NaLi2Sb [P63mc] was studied in MACE-MPA-0+D3(BJ) (machine-learned potential), where its E_form equals -0.55 eV per atom.

A neutral F vacancy (next to 1 Mn and 2 Ni) in MnNiF4 [Cmmm] (24-atom cell) was studied in PBEsol (remark: not the ground state), where its average outward relaxation of the first-neighbor shell around the defect equals 0.045 Å and its largest host-atom relaxation distance equals 0.162 Å.